| compound | symmetry | system | functional | remark | result |
|---|---|---|---|---|---|
| bare Ir(111) surface | - | band of the antisymmetric Co-C stretch of CH bonded to two C and Co (2 modes per cell) at the reacting site after the step CoCp(CO)2 → Co(C5H5)(CO)* + CO*, 1.0 nm² supercell | DFT (PBEsol) | not checked against measurements; the product may have lower forms | per-cell infrared absorption intensity for light polarized normal to the surface 1.0 km/mol |
| the (101) surface of monoclinic (P21/c) ZrO2 | - | with water at a chemical potential of -1.0 eV from a free molecule's energy at 0 K, lowest termination found | r2SCAN+rVV10 | this method missed its lab check | surface energy γ 1.20 J/m2 |
| single Ni interstitial in low-density amorphous SiO2 | - | charge state q = +2, lowest-energy site per supercell, averaged over supercells | r2SCAN meta-GGA | the glass is a bond-switching model | Ni Bader charge 1.36 e; net spin magnetization 2 μB |
| hydrogen-covered GaN(000-1) | - | reaction SiH2Cl2(g) + H* → SiH2Cl* + HCl(g) (exchange with a surface group; the molecule's Cl atom bonds to the surface group's H atom, and the rest of the molecule stays on the surface) at a surface N atom, θ_H = 0.75 ML, cell area 1.05 nm² | r2SCAN+rVV10 | the saddle covers only part of the step | ZPE correction to the activation barrier, relative to the adsorbed state -0.02 eV; zero-point energy correction to the transition-state energy relative to the separated reactants 0.03 eV |
| wurtzite AlN | P6_3mc, #186 | C_{N}-Sc_{Al} pair, charge 0, spin 1/2, about C3v symmetry, nucleus: Al with 3 N at 1.88 to 1.90 Å and 1 C at 1.95 Å, 1.95 Å from the atom with the most spin, mean of 3 alike | PBEsol on HSE06 geometries | the isotropic part lacks core polarization | a_iso(²⁷Al) -21.7 MHz; axial part b of the aluminum-27 hyperfine interaction (A∥ = A_iso + 2b) 1.52 MHz |
| α-Al2O3 | - | Zr_{Al}-Zr_{Al} pair, lowest-energy structure taken separately for each charge | r2SCAN meta-GGA | the supercell may bias an open shell's anisotropy; not checked against measurements | biaxial strain coefficient of the formation energy ((001) plane, tensile strain positive) in charge state +1, Fermi energy at the valence-band maximum -593 meV/%; strain sensitivity of the charged-state formation energy at the VBM, q = +1, uniaxial tensile stress along [100], signed per unit tensile strain -209 meV/% |
| amorphous Si3N4 with surface concentrations [F] = 4.3 nm⁻² and [NH] = 4.3 nm⁻² | - | etch step ClF3(g) → ClF2 (on a further N) + F (on the site's own Si), with none of the surface's bonds parted (the first reaction of ClF3 near the Si-N back bond of (*N)SiF3; once the site has reacted with 2 HF), initial Si coordination: F at 1.57, F at 1.58, F at 1.58, N at 1.67 Å, lateral cell area 1.16 nm² | r2SCAN+rVV10 | one patch of a glass that a learned potential made; one site of one small amorphous model; the surface is metastable, as it has a lower form; so low a frequency is only rough | lower limit of the transition-state imaginary vibrational frequency 112 cm⁻¹ |
| wurtzite-structure GaN containing 25 at.% calcium and 12.5 at.% niobium relative to total cations | - | σ = 0, monodomain, single SQS configuration, Ga30Ca12Nb6N48 | r2SCAN+rVV10 | this method missed its lab check; functionals disagree widely | piezoelectric charge constant d33 6.5 pm/V; effective piezoelectric coefficient d33,f of a clamped film along c 1.75 pm/V |